First-principles data

When BeCdSSe [Pmm2, orthorhombic] is calculated with r2SCAN meta-GGA, the E_form is -0.83 eV atom⁻¹. We ran r²SCAN+D3(BJ) on As₄Se₃ [R-3m, rhombohedral] (remark: without LO-TO splitting) and found that its maximum zone-center phonon frequency (no LO-TO splitting) is 285 1/cm. We ran HSE06 hybrid DFT on ZrCuSn [P-6m2, hexagonal] and found that its Debye temperature from elastic constants is 362.4 K. When K₂TeCl₄I₂ [I4/m, tetragonal] is calculated with r²SCAN-L, the average electron effective mass is 0.75 m₀. We ran DFT (PBEsol) on Mg₄Mn₄SnSi₂Ge [I4mm, tetragonal] and found that its E_form is -0.16 eV atom⁻¹. We ran PET-MAD-S 1.6+D3(BJ) (machine-learned potential) on ordered AlAs₀.₂Sb₀.₈ [Cm, monoclinic] and found that its E_form is -0.28 eV atom⁻¹. When HfZrTa₂N₂ [Imma, orthorhombic] is calculated with DFT (PBEsol), the D(E) averaged from about 0.4 eV below to about 0.4 eV above E_F is 0.444 states/eV per atom, the G_VRH is 107.5 GPa, the E_VRH is 279.8 GPa, the maximum zone-centre phonon frequency ω_max of the modelled cell is 590.7 1/cm, the mixing energy relative to ZrTaN and HfTaN in the P4/nmm structure is 0.690 meV/atom and the Poisson's ratio from the Hill-averaged bulk and shear moduli is 0.301. When PtGe₂ [Fm-3m, cubic] is calculated with HSE12s, the D(E) averaged from about 0.2 eV below to about 0.2 eV above E_F is 0.332 states/eV per atom, the mean carrier speed at the Fermi energy is 8.575 10⁵ m/s, the G_VRH is 17.45 GPa, the E_VRH is 50.15 GPa, the elastic modulus C11 is 159.4 GPa and the elastic modulus C12 is 120.0 GPa.